First-principles data

Calculations on an O vacancy with added F near the interface of orthorhombic HfO₂(100) on amorphous SiO₂ (at a depth of 0.7 Å in orthorhombic HfO₂, measured from interface 1) with TASK (remark: one site in one model; shallow levels aren't counted) yield a stable charge with the Fermi level at the VBM of orthorhombic HfO2 of 1 e and a stable charge with the Fermi level at the CBM of orthorhombic HfO2 of -1 e.